DFT results

Within r²SCAN, CsScSe2 (P-3m1) is found to have a formation energy per atom of -1.82 eV/atom.
Within HSE06, Ca<sub>2</sub>SiF<sub>8</sub> (C2/m) (remark: doubtful: it includes the strain energy of another functional's geometry) is found to have a formation energy per atom of -3.74 eV/atom.
Within AM05, InScY<sub>2</sub>N<sub>4</sub> (I4/mmm) is found to have a formation energy per atom of -1.46 eV/atom.
GaAg<sub>5</sub>Zr (P4/mmm) was studied in r2SCAN+SOC, where its formation energy per atom equals 0.16 eV/atom.
Within AM05, Ga<sub>2</sub>Zr<sub>6</sub>P (P-62m) is found to have a formation energy per atom of -0.76 eV/atom.
Within WC, Pb<sub>3</sub>Ca<sub>2</sub>BaS<sub>6</sub> (C2/m) is found to have a formation energy per atom of -1.47 eV/atom.
Within r2SCAN+rVV10, Cd<sub>4</sub>BeS<sub>5</sub> (I-4m2) is found to have a formation energy per atom of -0.87 eV/atom.
In<sub>2</sub>AuAg<sub>5</sub> (I4/mmm) was studied in optB88-vdW, where its formation energy per atom equals -0.05 eV/atom.
AuNa<sub>2</sub>RbO<sub>2</sub> (Pnnm) was studied in HSE06, where its formation energy per atom equals -1.04 eV/atom.
NiPtW<sub>2</sub> (Pmm2) was studied in optB86b-vdW, where its formation energy per atom equals -0.10 eV/atom.
NbB<sub>3</sub> (R-3m) was studied in optB88-vdW, where its formation energy per atom equals -0.41 eV/atom.
AuLiTe (P6<sub>3</sub>mc) was studied in mBEEF, where its formation energy per atom equals -0.65 eV/atom.
Within HSE06, CuAl (I4<sub>1</sub>/amd) (remark: doubtful: it includes the strain energy of another functional's geometry) is found to have a formation energy per atom of -0.12 eV/atom. Measurements on CuAl (C2/m) find a formation enthalpy of -9.8 kcal/mol (298 K).
NiCo<sub>2</sub>Si<sub>6</sub> (P-3m1) was studied in AM05, where its formation energy per atom equals -0.58 eV/atom.
Within PBEsol, chalcopyrite ZnSiP<sub>2</sub> is found to have a formation energy per atom of -0.32 eV/atom. In experiments on it, the formation enthalpy is -123.9 kJ/mol.
AlGaSc<sub>2</sub>N<sub>4</sub> (I-4) was studied in PBEsol, where its formation energy per atom equals -1.32 eV/atom.